According to hybrid DFT (HSE06), C15H9Br3N2O4S [#2] has a computed energy band gap of 3.4 eV. According to DFT (r2SCAN), Ba5Ag2Zn5 [C2/m] has a computed energy band gap of 0.0 eV. According to hybrid DFT (HSE06), CsTlMnCl4 [#11] has a computed energy band gap of 4.6 eV. At the hybrid DFT (HSE06) level, Na2YbCdSb2 [#26] shows a computed energy band gap of 0.8 eV. At the r2SCAN+rVV10 level, ordered InBr0.8Cl0.2 [#166] shows a computed energy band gap of 1.2 eV. At the hybrid DFT (HSE06) level, Na2Sc2ThTe6 [C2/m] shows a computed energy band gap of 1.6 eV. At the hybrid DFT (HSE06) level, MgV3(P2O7)2 [#14] shows a computed energy band gap of 3.6 eV. At the DFT (r2SCAN) level, Yb3Ni6Si2 [#229] shows a computed energy band gap of 0.0 eV. According to hybrid DFT (HSE06), Ca3TeO6 (calcium orthotellurate) [#148] has a computed energy band gap of 5.5 eV. At the hybrid DFT (HSE06) level, BaLa5Cr5TiO18 [#143] shows a computed energy band gap of 3.6 eV. At the r2SCAN+rVV10 level, Eu(H2PO4)2·H2O [P-1] shows a computed energy band gap of 0.3 eV. According to hybrid DFT (HSE06), Ti19Se20 [#1] has a computed energy band gap of 0.5 eV. According to DFT (r2SCAN), TmMn4Al8 [#139] (remark: 4f levels left out) has a computed energy band gap of 0.0 eV. According to hybrid DFT (HSE06), Rb2CdPb [#63] has a computed energy band gap of 0.4 eV. At the DFT (r2SCAN) level, SrPd2Ga4 [#62] shows a computed energy band gap of 0.0 eV. At the hybrid DFT (HSE06) level, Ba2Ti6O13 [C2/m] shows a computed energy band gap of 1.4 eV.